compound; space group; system; theory; remark; result
CaRuO3; P6322; Na substituting for Ca, 1 in 6; TPSS; -; density of states within about 0.4 eV of the Fermi level 0.559 states/eV per atom
AuCu4; No. 87; -; r2SCAN meta-GGA; -; calculated band gap 0.00 eV
PdPt3Ge2; No. 26; -; r2SCAN+SOC; -; density of states within about 0.4 eV of the Fermi level 0.201 states/eV per atom
Ba3SrIn2Ga2O10; No. 1; -; B3LYP; -; calculated band gap 3.37 eV
Pt6PdNi8; No. 12; neutral Ni_Pt (site 1 of 2), 30-atom cell, from the pure elements; HSE06 hybrid DFT; doubtful: it includes the strain energy of another functional's geometry; formation energy -0.27 eV
Sc3ZnO; No. 221; -; DFT-LDA; -; density of states within about 0.4 eV of the Fermi level 0.531 states/eV per atom
Ba4CaAl5Sn; P-6m2; Pb substituting for Sn, 1 in 4; r2SCAN meta-GGA; -; substitution energy 0.06 eV
TlCl2Br; No. 8; two-dimensional crystal, 2 layers; HSE06+D3; -; calculated band gap 2.99 eV